Calculated properties

## Ba3HfTi2O9 (Amm2, orthorhombic), substitutional N impurity at the O site (NO) (next to 2 Ti), doped with 11.1% nitrogen
HSE06 hybrid DFT results
net spin magnetic moment per cell: 1 μ_B
maximum local spin moment: 0.659 μ_B

## W2MoSe4Te2 (Cm)
PET-OMAD-S+D3(BJ) (machine-learned potential) results
formation enthalpy: -0.44 eV atom⁻¹

## Y4Ag2ZnAl (R-3m), (10-10) surface, 7.3 Å film
HISS results
WF: 3.28 eV

## BaMg2S3(010) surface (Immm, orthorhombic), 5.2 Å thick
HSE06 hybrid DFT results
avg. NN distance r_NN: 2.564 angstrom
film thickness measured between the outermost atomic centers: 2.953 angstrom
min. internuclear distance: 2.442 angstrom